At the HSE level, AgSb4Te4F30 (I-4) shows a theoretical electronic band gap of 2.02 eV.

At the HSE level, monoclinic Cs3InO3 (P21/c) shows a theoretical electronic band gap of 3.61 eV.